Simulation summary

InGaZnO4 in a low-density amorphous state at 4.75 g/cm³, Ga atom (neighbours O at 1.82, 1.83 and 1.85 Å; H at 1.62 Å; nearest metal Zn at 3.16 Å; 1.62 Å from the defect) at an O vacancy holding one H (charge -1; as H on metal; the missing O was bonded to 2 In and 1 Ga; nearest metals Ga at 1.7 Å, In at 1.9 Å, Ga at 3.3 Å, Zn at 3.6 Å and In at 3.7 Å)
functional: HSE06 ΔSCF on r²SCAN geometries
remark: not checked against measurements; a learned potential made the glass; it may ionize in a larger cell; metals trap two of the electrons, and in HSE06 such forms are almost never as stable as charge +1; without the cell's charged background, about 0.2 eV higher per unit of positive charge
core-level Ga 2p binding-energy shift (relative to its element's mean in the defect-free film): -0.34 eV